DFT results

When Pt8Sn [I4/mmm] is calculated with r2SCAN meta-GGA, the field gradient Vzz (Sn) is 0.43 ×10²¹ V/m² and the field gradient's asymmetry (Sn) is 0.00.

We ran r2SCAN+U on NaLi2FeCO7P [P21] and found that its field gradient Vzz (C) is 3.05 ×10²¹ V/m², its field gradient's asymmetry (C) is 0.07, its field gradient Vzz (P) is 1.13 ×10²¹ V/m² and its field gradient's asymmetry (P) is 0.87.